First-principles data

r²SCAN ΔSCF on r²SCAN+rVV10 geometries predicts that a C atom (in a molecule with no bond to the surface; bonded to 2 H and 2 C; 0.4 Å below the adsorbate-free surface's top heavy atom) of intact adsorbed BuSH on amorphous SiO2 with 4.1 OH per nm² (coverage 0.69 per nm²) (remark: its lab check passed, but had no case like this; one small patch, and a learned potential made the glass; the surface is metastable, as it has a lower form) has a C 1s binding energy (referenced to the vacuum level of the adsorbate-free surface, calibrated to one measured line) of 290.36 eV.
r²SCAN+rVV10+SOC predicts that Pb_B in free-standing monolayer h-BN (remark: the conduction band edge is a weakly bound state; such values missed their lab check) has a (+1/0) CTL below the CBM of 5.54 eV and a (0/-1) CTL below the CBM of 3.53 eV.
HSE06 predicts that the Si_i defect in 4H-SiC (4H polytype, charge +3, spin 1/2, about C3v symmetry, nucleus: C with 4 Si at 1.82 to 1.90 Å, 4.1 Å from the atom with the most spin, mean of 3 alike) (remark: this charge is never the stable one) has an isotropic HFCC for ¹³C of 25.2 MHz, an axial component b of the carbon-13 hyperfine tensor (A∥ = a + 2b) of 2.40 MHz, an integrated spin magnetization in the atom's Voronoi volume of 0.024 electrons, a s-orbital spin population in the atom's PAW sphere of 0.004 electrons and a p-orbital spin population in the atom's PAW sphere of 0.013 electrons.
r2SCAN predicts that one impact of a neutral 6.8 eV Xe atom on bare Pt(111) (incident at 45° from the normal, on a line that passes 1.63 Å from Pt at the top and 1.95 Å from Pt at the top, slab at 0 K, at the moment of the greatest force on the projectile) (remark: not checked against measurements; one trajectory, not a mean) has a potential energy with respect to the substrate at rest and the projectile at infinite separation of 2.69 eV.
HISS gives interstitial H in loosely packed, low-density amorphous InGaZnO4 (5.24 g/cm³) (EF at CBM, ½H2 as reference state, 168-atom structure no. 2) (remark: a learned potential made the glass; not checked against measurements) an E_form (q = +1, most stable site) of -0.40 eV, a formation energy of the charge -1 defect at its most stable site, with only hydrides counted in the -1 state of 0.34 eV and a minimum formation energy across sites in the -1 charge state (O–H configuration with two electrons trapped nearby) of -0.13 eV.
PBE0-D3(BJ)//ωB97X-D3(BJ) gives the gas-phase dissociative electron attachment e⁻ + MoOCl(OMe) → MoOCl + OCH3⁻ (remark: not checked against measurements) a thermodynamic threshold (T = 0 K) of 2.58 eV.
PBEsol on rescaled r²SCAN geometries predicts that a self-supporting film (orientation (110), thickness 0.25 nm) of cubic Cu (Fm-3m) (2-atomic-layer-thick film) (remark: not checked against measurements) has a formation energy per atom relative to the parent bulk crystal at 0 K of 0.984 eV/atom and an energy relative to bulk, normalised to the nominal surface area (T = 0 K) of 1.76 J/m^2.
ωB97M-V/SMD//B3LYP-D4 gives Ge–Ge bond cleavage in the SiGe cluster model Ge(GeH3)(SiH3)(OH)-GeH3 by HF2⁻ in aqueous solution (extra explicit H2O: 3, etchant: 1 mol/L, pathway: direct, no adduct) (remark: this method missed its lab check; the change with temperature is unreliable; ωB97M-V's barriers for Ge and SiGe are far above those from measured etch rates) a Gibbs energy of activation at 80 °C taken as the largest increase from the reactants or any preceding minimum of 147.9 kJ/mol and a decadic logarithm of the Eyring–Polanyi rate per bond in s⁻¹ at 80 °C with etchant at 1 mol dm⁻³ of -9.0.
HSE06 gives the (H_i + Si_Hf) complex in m-HfO2 (charge 0, spin 1/2, about C1 symmetry, nucleus: O with 3 Hf at 2.10 to 2.18 Å, 2.55 Å from the atom with the most spin) (remark: this charge is never the stable one) an isotropic hyperfine interaction with the oxygen-17 nucleus of -24.1 MHz, a uniaxial hyperfine constant b of the oxygen-17 nucleus (A∥ = a + 2b) of -5.09 MHz, a ¹⁷O NQCC of 0.97 MHz, a nuclear quadrupole coupling asymmetry η of 0.63, an integrated spin magnetization in the atom's Voronoi volume of 0.039 electrons and a s-orbital spin population in the atom's PAW sphere of 0.003 electrons.
r2SCAN predicts that a Zn atom (bonded to 5 O; 2.50 Å from the defect) at interstitial H (charge +1; as a hydroxyl; nearest metals Ga at 2.3 Å, Ga at 2.3 Å, Zn at 2.4 Å, Zn at 2.5 Å and In at 2.6 Å) in In-Ga-Zn oxide (amorphous, 2:2:1 metal atomic ratio) (remark: such values missed their lab check; a learned potential made the glass; includes a lasting rearrangement of the glass) has a zinc-67 quadrupolar coupling C_Q of -22.3 MHz and an asymmetry parameter of the nuclear quadrupole interaction of 0.46.
transition-state theory on rev-vdW-DF2//r²SCAN+rVV10 gives bis(tert-butylimido)bis(dimethylamido)molybdenum adsorbed on a full inhibitor layer of aniline (bound by aniline → C6H6N* + ½ H2; 2.6 per nm²), less one molecule per cell, on bare Mo(110) (1.54 nm² cell, gas at 10 Pa) (remark: not checked against measurements; with estimated vibrations) a log10 θ_mol,eq (fractional, non-reactive) at 250 °C of -8.0.
transition-state theory on HSE06-D3(BJ)//r²SCAN+rVV10 gives the reaction O-H* + MoO2(acac)2 → O-MoO2(acac)* + Hacac (MoO2(acac)2 = bis(acetylacetonato)dioxomolybdenum) on OH/NH-covered β-Si3N4(0001), with 6.0 OH nm⁻² and 6.0 NH nm⁻² (1.50 nm² supercell, gas pressure 10 Pa) (remark: r2SCAN+rVV10 missed its lab check on sticking probabilities; the slab has a lower form) an Ea(from adsorbed state, 250 °C) in the Arrhenius rate law of 0.73 eV, a decadic logarithm of the rate coefficient in s⁻¹ for reaction out of the adsorbed state at 250 °C of 5.5, a log kb (base 10, backward reaction, s⁻¹) at 250 °C of 8.4 and a log10 of the reaction probability per impingement at T = 250 °C of -0.8.
PBEsol predicts that Y_Hf in the Ru(0001)/a-HfO2/Ru(0001) stack (distance to the outermost electrode plane 2.7 Å, interface 1, neighbours: 5 O, 3 Ru, sheet density 10.5×10¹³ cm⁻²) (remark: one site in one model) has a Bader charge transfer from defect to electrode, in electrons gained by the electrode of -0.29 and a qB(Y), the net Bader charge of 2.08 e.
r2SCAN gives an O atom (bonded to 2 In and 2 Zn; 3.98 Å from the defect) at an O vacancy holding two H (charge 0; as two H on metals; the missing O was bonded to 4 In; nearest metals In at 2.1 Å, In at 2.2 Å, In at 2.2 Å, In at 2.3 Å and Zn at 3.5 Å) in amorphous In-Zn-O with In:Zn = 1:1 (remark: such values missed their lab check; a learned potential made the glass) a ¹⁷O NMR quadrupolar coupling parameter C_Q of 2.76 MHz and an asymmetry parameter of the nuclear quadrupole interaction of 0.72.
LAK + Boltzmann transport predicts that Ti/Ru(0001) (hcp Ru) at 7.9 Ti atoms/nm² after random deposition and annealing (sample-averaged (N = 2), 101 Å² surface area per cell) (remark: the same calculation in r2SCAN missed its lab check; the added atoms have clustered; the samples are probably one ordered structure) has a 1 - p (0 for a specular surface) of 0.745 and a resistivity size-effect coefficient per surface, Δρ × t, thick-film limit of 5.34 μΩ cm nm.
RPBE gives B-doped Σ7 (321)[-111] symmetric tilt grain boundary in fcc Ir (1 solute atom per 0.83 nm²) (remark: only its sign in r2SCAN was checked against measurements) a Rice-Wang change in cleavage work per impurity atom (negative when embrittling), impurity left in place on cleavage of 0.03 eV.
r²SCAN+rVV10//rev-vdW-DF2 predicts that an adlayer of CH3O on Sc/Si-terminated ScSi(010) (axes c < a < b) (1.16 nm² cell) (remark: not checked against measurements; the surface itself rearranges; the program warned about an electronic state) has a mean formation energy per adsorbate at 7.7 per nm², referenced to CH4(g), H2O(g) and H2(g) of -0.51 eV and a mean formation energy per adsorbate at 8.6 per nm², referenced to CH4(g), H2O(g) and H2(g) of -0.42 eV.
PBE0-D3(BJ)/SMD//B3LYP-D4 predicts that the aqueous cleavage of the Si-N bond of SiF2-NH in the ring SiF2NH(SiH2NH)2 (a cluster model of silicon nitride) by HF with H3O⁺ (with 3 extra water molecules treated explicitly, 1 mol L⁻¹ preassembled etchant, via an associative pathway) (remark: this method missed its lab check; the change with temperature is unreliable; rough, as its top isn't a saddle; ωB97M-V's Si-N barriers are far below those from measured etch rates) has a lg(k/s⁻¹) per bond from Eyring theory at 80 °C and c(preassociated etchant) = 1 mol/L of 6.7.
LAK on r²SCAN geometries gives a Ga atom (bonded to 4 O; 3.77 Å from the defect) at interstitial H (charge -1; as H on metal; nearest metals Ga at 1.5 Å, In at 2.3 Å, In at 2.9 Å, In at 3.1 Å and In at 3.3 Å) in In-Ga-Zn oxide (amorphous, 2:1:1 metal atomic ratio) (remark: such values missed their lab check; a learned potential made the glass; usually not the lowest form at this charge; includes a lasting rearrangement of the glass) a ⁷¹Ga quadrupolar coupling constant C_Q of 11.4 MHz.
HSE06 on r²SCAN geometries gives an O atom (bonded to 3 In; 2.99 Å from the defect) at interstitial H (charge +1; as a hydroxyl; nearest metals In at 2.5 Å, In at 2.7 Å, Zn at 2.8 Å, In at 2.9 Å and In at 3.0 Å) in amorphous In-Ga-Zn oxide (In:Ga:Zn = 5:1:3) (remark: such values missed their lab check; a learned potential made the glass; the sign means little, as η is near 1) a ¹⁷O NMR quadrupolar coupling parameter C_Q of -3.31 MHz.
PBE0-D3(BJ)//ωB97X-D3(BJ) predicts that the gas-phase dissociative electron attachment e⁻ + Ga(NCO)2 → Ga(NCO)⁻ + NCO (remark: not checked against measurements) has a thermodynamic threshold (T = 0 K) of 1.71 eV.
r2SCAN predicts that the Al_Si defect in hexagonal Ti5Si3 (P63/mcm) has a μ(Al) of 0.0 μ_B, a relaxation volume ΔV_rel of 4.0 Å³, a closest Al-Ti contact of 2.62 Å and a closest Al-Si contact of 2.93 Å.
HSE06 ΔSCF on r²SCAN geometries gives an O atom (neighbours Ga at 1.84 Å (which has 4 O), Zn at 1.84 Å (3 O), Zn at 1.90 Å (4 O); 3.41 Å from the defect) at an O vacancy holding one H (charge +1; as H on metal; the missing O was bonded to 4 Zn; nearest metals Zn at 1.7 Å, Zn at 2.1 Å, Zn at 2.8 Å, Zn at 3.2 Å and Zn at 3.6 Å) in amorphous Ga-Zn-O with Ga:Zn = 1:5 (remark: not checked against measurements; a learned potential made the glass; includes a lasting rearrangement of the glass; without the cell's charged background, about 0.2 eV higher per unit of positive charge) a ΔBE(O 1s) relative to the O mean in the defect-free film of 0.68 eV.
PBE0-D3(BJ)/SMD//B3LYP-D4 predicts that the aqueous transformation of the reactants H2O and Ga(OH)2(OGaF2(H2O))(H2O) into the products GaF2(OH)(H2O) and Ga(OH)3(H2O) (solutes in molecular (undissociated) form, 1 M in pure water, implicit solvation only) (remark: checked against only a few measurements) has a reaction free energy at 25 °C of 41.1 kJ/mol.
r2SCAN predicts that a self-supporting film (orientation (111), thickness 0.61 nm) of cubic TiN (Fm-3m) (5-atomic-layer slab, Ti termination on both surfaces, 300 K, current ∥ [10-1]) (remark: not checked against measurements; magnetic here, unlike the bulk, perhaps spuriously) has a ballistic conductance per unit width for a Fermi level shift of -0.2 eV of 5.19 G₀/nm, a ballistic conductance per unit width for a Fermi level shift of -0.1 eV of 5.08 G₀/nm, a ballistic conductance per unit width for a Fermi level shift of +0.1 eV of 5.72 G₀/nm and a ballistic conductance per unit width for a Fermi level shift of +0.2 eV of 6.06 G₀/nm.
transition-state theory on ωB97M-V//r²SCAN+rVV10 gives trichloro(cyclopentadienyl)hafnium adsorbed on AlN(0001) with 0.75 ML NH2 + 0.25 ML NH3 on the surface Al atoms (in-plane cell area 1.00 nm²) (remark: not checked against measurements; the polar slab has an unscreened field) an activation energy of non-dissociative desorption at 250 °C (Arrhenius) of 0.64 eV, a base-10 logarithm of the rate constant for desorption of the intact molecule in s⁻¹ at 150 °C of 9.8, a base-10 logarithm of the rate constant for desorption of the intact molecule in s⁻¹ at 250 °C of 11.3, a base-10 logarithm of the rate constant for desorption of the intact molecule in s⁻¹ at 350 °C of 12.3 and a base-10 logarithm of the rate constant for desorption of the intact molecule in s⁻¹ at 450 °C of 13.0.
rev-vdW-DF2 predicts that an ordered monolayer of the phosphonic acid C18H39O3P (R-PO(OH)2 → RPO3H* + H*, R = octadecyl, H* on a surface anion) on bare anatase TiO2(101) (remark: not checked against measurements; a small difference, which magnifies errors; at one density or more, protons moved, so the layer isn't quite the equation's product) has a reaction energy per additional molecule as coverage goes from 3.45 to 5.17 nm⁻² (negative if favourable) of -2.9 eV.
ωB97X-D3(BJ) predicts that gaseous LiCl⁺ (doublet, cation of: lithium chloride) has a zero-point vibrational energy (ZPVE) of 0.021 eV and a harmonic vibrational wavenumber of 331 cm^-1.
LAK on r²SCAN+rVV10 geometries predicts that 2H-phase MoS2 (P63/mmc) with 1% As-for-S substitution (dopant concentration 3.7×10²⁰ cm⁻³) (ordered uncharged dopants in a bulk layered crystal, r2SCAN+rVV10-optimized lattice of the undoped material, spin-orbit effects ignored) (remark: the same calculation in HSE06 missed its lab check) has an optical effective mass of the valence-band holes of 0.802 m_e and an intraband plasma frequency of 0.796 eV.
ωB97M-V//r²SCAN+rVV10 gives CH4 adsorbed on hydroxylated β-Ga2O3(010), with 5.8 terminal OH and 5.8 bridging OH per nm² (coverage 0.73 per nm², intact) (remark: not checked against measurements) an energy of adsorption, negative when adsorption is favorable of -0.26 eV.
r2SCAN gives Pd2Si (P-62m) (remark: not checked against measurements) a bulk ballistic G/A along [0001] (T = 300 K) of 0.469 ×10¹⁵ S/m².
LC-ωPBE-D3(BJ)/SMD//B3LYP-D4 gives H2PO4⁻-mediated cleavage of the Si-O bond of Si(OH)3-OH in water (3 extra explicit H2O, [etchant] = 1 M, associative alternative to the lowest pathway found) (remark: this method missed its lab check) a Gibbs energy of activation at 25 °C taken as the largest increase from the reactants or any preceding minimum of 54.8 kJ/mol.